[rev-vdW-DF2//r2SCAN+rVV10] (000-1) face of 4H-SiC with one H on each top C atom, after adsorbing 2.0 H atoms per nm², removal of one surface atom as CH4(g), simulation cell with a 0.98 nm² cross-section parallel to the surface (remark: not checked against measurements; a rebuilt layer, which a real surface needn't reach; an upper bound; on the hexagonally stacked one of this polytype's two terraces): ΔE_rem (minimum over sites found, any ligands supplied by the surface) = 2.39 eV
[HSE06//r2SCAN+rVV10] O/H-Ge(111) (one H atop every surface Ge, 14.4 O per nm²), removal of one surface atom as GeH(g), simulation cell with a 1.25 nm² cross-section parallel to the surface (remark: not checked against measurements; a rebuilt layer, which a real surface needn't reach; an upper bound): ΔE_rem (minimum over sites found, any ligands supplied by the surface) = 4.37 eV
[rev-vdW-DF2//r2SCAN+rVV10] fluorinated anatase TiO2(101), with 5.2 terminal F and 5.2 bridging F per nm², after adsorbing 1.7 HF per nm², removal of one surface atom as TiF4(g), simulation cell with a 1.16 nm² cross-section parallel to the surface (remark: not checked against measurements; a rebuilt layer, which a real surface needn't reach; an upper bound): ΔE_rem (minimum over sites found, any ligands supplied by the surface) = 1.17 eV
[rev-vdW-DF2//r2SCAN+rVV10] initially unpassivated InP(110) with oxygen adsorbed to an areal density of 12.2 atoms/nm², removal of one surface atom as PO(g), simulation cell with a 1.47 nm² cross-section parallel to the surface (remark: not checked against measurements; a rebuilt layer, which a real surface needn't reach; an upper bound): ΔE_rem (minimum over sites found, any ligands supplied by the surface) = 6.04 eV
[RPBE//r2SCAN+rVV10] GaN(0001), with three F for every four top Ga atoms, after adsorbing 3.8 HF per nm², removal of one surface atom as GaF3(g), 1.05 nm² cell (remark: not checked against measurements; a rebuilt layer, which a real surface needn't reach; an upper bound; the polar slab has an unscreened field): ΔE_rem (minimum over sites found, any ligands supplied by the surface) = 2.07 eV
[rev-vdW-DF2//r2SCAN+rVV10] bare Nb(110) following hydrogen adsorption, 19.6 × 10¹⁴ cm⁻² H added, removal of one surface atom as Nb(g), simulation cell with a 0.92 nm² cross-section parallel to the surface (remark: not checked against measurements; an upper bound): ΔE_rem (minimum over sites found, any ligands supplied by the surface) = 8.88 eV
[rev-vdW-DF2//r2SCAN+rVV10] restructured a-Si3N4 bearing F and NH, with 0.9 HF nm⁻² adsorbed, removal of one surface atom as SiF4(g), simulation cell with a 1.16 nm² cross-section parallel to the surface (remark: not checked against measurements; a rebuilt layer, which a real surface needn't reach; an upper bound; one patch of a glass that a learned potential made): ΔE_rem (minimum over sites found, any ligands supplied by the surface) = 6.33 eV
[r2SCAN+rVV10] CoSi2(111) (Si/Co/Si trilayer termination) + 8.2 S/nm² (adsorbed on the bare surface), removal of one surface atom as SiS(g), simulation cell with a 1.10 nm² cross-section parallel to the surface (remark: not checked against measurements; a rebuilt layer, which a real surface needn't reach; an upper bound): ΔE_rem (minimum over sites found, any ligands supplied by the surface) = 3.79 eV
[rev-vdW-DF2//r2SCAN+rVV10] initially bare Rh(100), after adsorbing 7.0 Br per nm², removal of one surface atom as RhBr3(g), 1.15 nm² cell (remark: not checked against measurements; an upper bound; its electronic state is in doubt; r2SCAN+rVV10's magnetism here may be an artefact): ΔE_rem (minimum over sites found, any ligands supplied by the surface) = 6.53 eV